Simulation summary

- the gas-phase ion-pair formation e⁻ + FeOBr → FeBr⁺ + O⁻ + e⁻: r2SCAN-D4//ωB97X-D3(BJ) (remark: not checked against measurements) 0 K thermochemical limit for the reaction 11.45 eV
- reaction Ti(C2H5)CpCl2* + H* → TiCpCl2* + C2H6* on Al-terminated γ-TiAl(110): harmonic transition-state theory on r2SCAN+rVV10//rev-vdW-DF2 (remark: the same calculation in rev-vdW-DF2 missed its lab check on barriers; the barrier may be far too high, as the path may not begin at the reactant's lowest pose; the slab's lower magnetic state isn't used) lg(kf/s⁻¹) at 200 °C, site-normalised, unit coverages -3.1, lg(kf/s⁻¹) at 300 °C, site-normalised, unit coverages -0.2, lg(kf/s⁻¹) at 400 °C, site-normalised, unit coverages 1.8
- oxidative attack of Br2 on the Ge–S bond of the GeH2(OH)–SGeH3 cluster model of GeS2 in water, extra explicit H2O: 3, etchant: 1 mol/L, path: alternative to lowest found, mechanism: multistep oxidation: r2SCAN-D4/SMD//B3LYP-D4 (remark: this method missed its lab check; rough, as a constrained structure stands in for a saddle; the vibrations don't confirm a saddle) ΔG‡ at 25 °C (maximum rise in G from the reactants or any prior minimum) 32.7 kJ mol⁻¹
- O-deficient site (V_O) with added N close to the a-Al2O3/a-SiO2 interface, 0.6 Å into the a-Al2O3 from interface 1: DFT (r2SCAN) (remark: one site in one model; a lower structure may be missing; an unsure charge correction; not checked against measurements) N binding energy at fixed charge state q = +2 (free-atom reference, positive = bound) 2.46 eV, energy required to remove the N atom to a free atom, with the Fermi level at the VBM of amorphous Al2O3 2.46 eV
- O vacancy near the interface of SiO2 on polar GaN surfaces, a-SiO2/GaN(0001) Ga-face, interface 1, 0.7 Å into the a-SiO2: DFT (r2SCAN) (remark: one site in one model; a metastable level in HSE06; the same calculation in HSE06 missed its lab check) energy of the +2/+1 transition level relative to the valence-band edge of GaN 1.37 eV, energy of the +1/0 transition level relative to the valence-band edge of GaN 0.98 eV
- low-density amorphous InGaZnO4 (5.24 g/cm³), O atom (bonded to 2 In and 1 Ga; 3.77 Å from the defect) at an O vacancy (charge +2; the missing O was bonded to 1 Ga and 2 Zn; nearest metals Zn at 1.9 Å, Zn at 2.0 Å, Ga at 2.2 Å, Zn at 3.3 Å and Ga at 3.5 Å): LAK on r2SCAN geometries (remark: such values missed their lab check; a learned potential made the glass; the sign means little, as η is near 1) C_Q(¹⁷O) -3.33 MHz
- alpha-quartz silica (P3221, #154), B–P complex (BSi–PSi), charge +1, C1 symmetry, local vibrational mode: the highest of 2, in a phonon gap: DFT (r2SCAN) squared amplitude of the normalised mass-weighted eigenvector on one O atom at a distance of 1.51 Å from the defect P 0.03
- F in place of one N atom 2.4 Å below the N-terminated ε-TaN(10-11) surface: r2SCAN+rVV10 on rescaled rev-vdW-DF2 geometries (remark: the same calculation in rev-vdW-DF2 missed its lab check on pure metals; magnetic, but relaxed without spin; metastable, as the impurity lies over 1 eV lower away from the site) substitution energy (F taken from gaseous HF minus ½ H2, N returned to gaseous NH3 minus 3/2 H2) 3.21 eV, segregation energy E_seg with respect to the same type of site at a depth of 4.8 Å (negative if this site is favoured) -0.34 eV
- ZrBe2 (P6/mmm, #191): LAK (remark: not checked against measurements; the lattice has imaginary phonons at 295 K in one or more functionals) ρ₀λ product along a (constant mean free path approximation) 11.8 ×10⁻¹⁶ Ω m², ρ₀λ product along c (constant mean free path approximation) 6.98 ×10⁻¹⁶ Ω m², direction-averaged ρ₀λ product (constant mean free path approximation) 9.60 ×10⁻¹⁶ Ω m²
- N dangling bond (back-bonded to two Si) near the SiO2/Si3N4 interface, 5.1 Å into the a-Si3N4 from interface 1: TASK (remark: one site in one model; the glass itself may hold the carrier; the same calculation in HSE06 missed its lab check) thermodynamic transition level ε(0/-1) relative to the valence band maximum of amorphous Si3N4 0.66 eV, thermodynamic transition level ε(-1/-3) relative to the valence band maximum of amorphous Si3N4 3.58 eV
- GaAs (gallium arsenide), Se replacing As (SeAs): DFT (r2SCAN) net atomic charge of Se from Bader analysis, defect charge state +1 -0.80 e
- adsorbed MoCl5 on Si(111):H with every surface Si site bearing one H, molecular adsorption, coverage 0.87 nm⁻²: RPBE-D3//r2SCAN+rVV10 (remark: not checked against measurements; the gap nearly closes, so it's sensitive to the cell and method) ΔE_ads (negative means binding) -0.56 eV